YTa7O19 (P-6c2, hexagonal), +1.5% biaxial strain in the (0001) plane by DFT-HSE06 -> calculated band-gap energy 4.8 eV
Ir7Pd2 (P-31m, trigonal) by PET-OMat-S (machine-learned potential) -> volume per atom 15 A^3/atom
Ge2Cd2S3Te (Cm, monoclinic) by GAM -> calculated Eg (direct) 0.903 eV
Ta2Ru3CrN6 (C2/m, monoclinic) by DFT-r2SCAN -> average nearest-neighbor distance at the 6-coordinate Ru site 2.193 Å
KMoBr6 (R-3m), on the lattice of RbMoBr6 by DFT-HSE06 -> calculated band-gap energy 1.2 eV
VNi2Si (P2_1/m, monoclinic) by DFT-PBEsol -> volume per atom 11 A^3/atom
MgB2GeO6 (R-3, rhombohedral) by TPSS -> calculated band-gap energy 4.7 eV
Nb5W2 (R-3m, rhombohedral) by HISS -> volume per atom 17 A^3/atom
Hg5Zn2Te7 (R-3m, rhombohedral) by DFT-r2SCAN -> unit-cell edge length a 4.226 Å, lattice constant c 73.24 Å, volumetric mass density 8.912 g/cc, average nearest-neighbor distance 2.976 Å
In3GaTeS3 (Pm, monoclinic) by DFT-r2SCAN -> minimum first-shell distance around Ga 2.327 Å, maximum distance from Ga to its first-shell neighbors 2.702 Å
Mg6SeS2Te3 (P31m, trigonal), +0.5% biaxial strain in the (0001) plane by DFT-r2SCAN -> ΔE vs. the undeformed cell 0.311 meV per atom, avg. in-plane stress (+ = tension) 0.383 GPa
Co2InGe (Fm-3m) by DFT-HSE06 (remark: doubtful: it includes the strain energy of another functional's geometry) -> heat of formation 0.2 eV atom⁻¹